DFT results

Task: estimate the r²SCAN+D4 result for Ca<sub>2</sub>BN (C2/m, No. 12).
Answer: mean density of states in a window of roughly ±0.4 eV centred on E<sub>F</sub> 0.301 states/eV per atom

Task: estimate the PBEsol+DMFT result for a neutral vacant Te site (Va<sub>Te</sub>) in NiMnSTe (R3m, No. 160) (cell size N<sub>atoms</sub> = 28).
Answer: highest long-lived on-site d-electron moment in the paramagnetic (PM) phase 4.035 μB and instantaneous d-shell moment (maximum over sites) 4.134 μB

Q: What does r2SCAN give for AgIBr<sub>2</sub> (C2/m, No. 12)?
A: The cell volume per atom is 31.8 Å3/atom.

Task: estimate the LDA result for CuPd<sub>2</sub>Fe (100) (I4/mmm, No. 139) (film 9.7 angstroms in thickness).
Answer: work function Φ 5.14 eV

Q: What does optB88-vdW give for V2Ni8AlGa (P-1)?
A: The mean density of states in a window of roughly ±0.4 eV centred on E<sub>F</sub> is 0.841 states/eV per atom.

Task: estimate the BEEF-vdW result for Cl substituting for S (4-fold site) in Sc3S4 (P-1) (1 in 16).
Answer: mean density of states in a window of roughly ±0.4 eV centred on E<sub>F</sub> 0.380 states/eV per atom

Q: What does LDA give for B1 neptunium monotelluride (110) (film 10.8 angstroms in thickness) (remark: doubtful)?
A: The mean density of states in a window of roughly ±0.2 eV centred on E<sub>F</sub> is 4.883 states/eV per atom.

Q: What does r²SCAN+rVV10 give for a sheet of Pb5S2I6 (C2/m) (3 layers)?
A: The ionization energy is 6.06 eV.

Q: What does HSE06 give for a neutral vacant Ni site (Va<sub>Ni</sub>) in Ni<sub>2</sub>ScSi (P6<sub>3</sub>/mmc, No. 194) (32-atom supercell, elemental reference states) (remark: doubtful: it includes the strain energy of another functional's geometry)?
A: The E<sub>form</sub> is 1.56 eV.

Task: estimate the PET-MAD-S 1.6 (machine-learned potential) result for B substituting for N (B<sub>N</sub>) (next to 3 Nb and 3 Zr) in Nb<sub>2</sub>ZrHfN<sub>4</sub> (P-6m2, No. 187) (1-in-16 replacement).
Answer: substitutional energy 2.34 eV

Q: What does r2SCAN give for Cu<sub>2</sub>LaSrAs<sub>2</sub> (11-20) (P-3m1, No. 164) (film 4.2 angstroms in thickness)?
A: The average distance from each atom to its closest neighbor is 2.579 Å, the distance between the top and bottom atomic planes of the slab is 2.002 Å and the minimum interatomic distance is 2.327 Å.

Task: estimate the HSE06 result for In<sub>2</sub>PdSc (001) (Cmcm, No. 63) (film 10.9 angstroms in thickness) (remark: doubtful: the differences between the cells may be largely numerical noise or rounding).
Answer: work function Φ 3.93 eV

Q: What does r²SCAN+D3(BJ) give for Sn<sub>3</sub>Nb<sub>2</sub>S<sub>6</sub>Se<sub>4</sub> (Cm, No. 8)?
A: The cell volume per atom is 23.8 Å3/atom.

Q: What does PBEsol give for Cd substituting for Mg (Cd<sub>Mg</sub>) in Pt<sub>2</sub>WMg (P4/mmm, No. 123) (1-in-8 replacement)?
A: The substitutional energy is 0.65 eV.

Q: What does PBEsol give for neutral Ge on the Pd site (Ge<sub>Pd</sub>) (5-fold site) in AgPd<sub>3</sub>La<sub>2</sub>Ge<sub>4</sub> (P-4m2, No. 115) (30-atom supercell, elemental reference states)?
A: The E<sub>form</sub> is 0.92 eV.

Task: estimate the PET-OMat-S (machine-learned potential) result for I substituting for Te (I<sub>Te</sub>) (site 1 of 3) in Y<sub>3</sub>GeTe<sub>2</sub> (C2/m, No. 12) (1-in-12 replacement).
Answer: substitutional energy 1.14 eV

Q: What does HSE06 give for the (11-20) surface of Mg2Cd3S5 (R-3m) (3.8 Å film)?
A: The calculated E<sub>g</sub> (direct) is 2.358 eV.

Task: estimate the r2SCAN result for AuYCaGe (110) (F-43m, No. 216) (film 5.0 angstroms in thickness).
Answer: ionization energy 3.34 eV

Task: estimate the PBEsol result for Pb substituting for Ti (Pb<sub>Ti</sub>) in C54 titanium disilicide (1-in-12 replacement).
Answer: mean density of states in a window of roughly ±0.4 eV centred on E<sub>F</sub> 0.396 states/eV per atom

Q: What does HSE06 give for Pd substituting for Hf in 1T-HfTe2 (P-3m1) (1 in 9) (remark: doubtful: it includes the strain energy of another functional's geometry)?
A: The substitutional energy is 2.56 eV.

Task: estimate the GAM result for HgCd<sub>2</sub>Te<sub>3</sub> (100) (Pmn2<sub>1</sub>, No. 31) (film 6.9 angstroms in thickness) (remark: doubtful: it includes the strain energy of another functional's geometry).
Answer: surface energy γ 0.17 J/m2

Task: estimate the PBEsol result for AlPd<sub>2</sub>Sr (010) (Pmmn, No. 59) (film 13.8 angstroms in thickness).
Answer: calculated E<sub>g</sub> 0.00 eV

Q: What does PBEsol give for AlY<sub>2</sub> (001) (Pnma, No. 62) (film 14.1 angstroms in thickness)?
A: The average distance from each atom to its closest neighbor is 3.037 Å, the distance between the top and bottom atomic planes of the slab is 12.57 Å and the minimum interatomic distance is 2.938 Å.

Q: What does r2SCAN give for a neutral vacant As site (Va<sub>As</sub>) in SrAsH (P2<sub>1</sub>/m, No. 11) (cell size N<sub>atoms</sub> = 48)?
A: The mean outward displacement of first-shell atoms from the defect site is -1.526 Å and the maximum host-atom displacement is 1.641 Å.

Q: What does r2SCAN give for CuIr (Pmmn, No. 59)?
A: The calculated E<sub>g</sub> is 0.00 eV.

Task: estimate the PBEsol result for ScSbO<sub>4</sub> (001) (P2<sub>1</sub>/c, No. 14) (film 5.3 angstroms in thickness).
Answer: E<sub>vac</sub> − E<sub>CBM</sub> 4.80 eV

Task: estimate the HSE06 result for a neutral vacant O site (Va<sub>O</sub>) (site 2 of 4) in W<sub>2</sub>InCuO<sub>8</sub> (P2, No. 3) (24-atom supercell, elemental reference states).
Answer: E<sub>form</sub> 4.72 eV

Task: estimate the AM05 result for AlTi<sub>2</sub> (P-62m, No. 189).
Answer: mean density of states in a window of roughly ±0.4 eV centred on E<sub>F</sub> 0.864 states/eV per atom

Task: estimate the r2SCAN result for Gd substituting for Mo (Gd<sub>Mo</sub>) in AlB2-type molybdenum diboride (1-in-8 replacement).
Answer: mean density of states in a window of roughly ±0.4 eV centred on E<sub>F</sub> 0.428 states/eV per atom, spin polarisation near the Fermi level -1.38 %, total spin moment m<sub>s</sub> of the cell 6.227 μB and max. atomic spin moment m<sub>s</sub> 6.876 μB

Q: What does PBEsol give for GaIn<sub>4</sub>Ti<sub>5</sub> (101) (P4/mmm, No. 123) (film 11.6 angstroms in thickness)?
A: The work function Φ is 3.75 eV.

Q: What does PBEsol give for Co<sub>4</sub>Ir<sub>5</sub> (100) (I4/mmm, No. 139) (film 7.8 angstroms in thickness) (remark: not the ground state)?
A: The surface energy γ is 3.12 J/m2.

Q: What does r2SCAN give for Ni<sub>2</sub>Sc<sub>3</sub>Mg (110) (P4/mmm, No. 123) (film 6.7 angstroms in thickness)?
A: The surface energy γ is 1.26 J/m2.